{"formula": "Nb2CrPt9", "sg": "#123", "case": "neutral Pt vacancy (VPt) (site 2 of 4), 24-atom cell, from the pure elements", "xc": "PBEsol", "E_form [eV]": 2.06}
{"formula": "Ir2Co4Pt", "sg": "Imm2", "case": "(100) surface, 5.2 Å film", "xc": "LDA", "DOS near EF (about ±0.2 eV) [states/eV per atom]": 1.534, "spin polarization near the Fermi level [%]": -21.46, "highest spin moment of any atom [μB]": 1.825}
{"formula": "LaY2InO", "sg": "P4/mmm", "case": "neutral B interstitial, 30-atom cell, from the pure elements", "xc": "r2SCAN", "E_form [eV]": 0.34}
{"formula": "CaCo2SiP", "sg": "I4mm", "case": "(100) surface, 3.8 Å film", "xc": "PBEsol", "DOS near EF (about ±0.2 eV) [states/eV per atom]": 0.789}
{"formula": "Mn3Fe4Pd3Ni4", "sg": "#99", "xc": "PET-OMat-S (machine-learned potential)", "elastic constant C44 [GPa]": 100.5, "Poisson's ratio (Hill)": 0.306}
{"formula": "HfNb2P", "sg": "#63", "case": "substitutional Ti impurity at the Hf site (TiHf), 1 in 6", "xc": "r2SCAN", "DOS near EF (about ±0.4 eV) [states/eV per atom]": 0.478}
{"formula": "Hf3RhCu2", "sg": "#123", "case": "(110) surface plane, 9.2 Å film", "xc": "HSE12", "calculated energy gap [eV]": 0.00}
{"formula": "ScNbRuRh", "sg": "#216", "case": "(110) surface plane, 6.7 Å film", "xc": "HSE06", "DOS near EF (about ±0.2 eV) [states/eV per atom]": 0.416}